{"compound": "3C-SiC", "space_group": "F-43m", "method": "PET-MAD-S 1.6 (machine-learned potential)", "energy relative to the R3m structure [meV/atom]": -2.22}